formula; space group; functional; remark; result
BiCrO3; R3c; vdW-DF-C09; "not the ground state; doubtful: it includes the strain energy of another functional's geometry"; formation energy -1.74 eV atom⁻¹
Mn6PtAl; Pm-3; DFT-LDA; -; "DOS within ~0.2 eV of EF 1.657 states/eV per atom; spin polarisation in the vicinity of the Fermi level 23.62 %; maximum site-projected spin moment 2.571 μ_B"